Calculated properties

Task: estimate the WC result for PbPd6Bi (P4/mmm) (remark: doubtful: it includes the strain energy of another functional's geometry).
Answer: formation enthalpy -0.27 eV atom⁻¹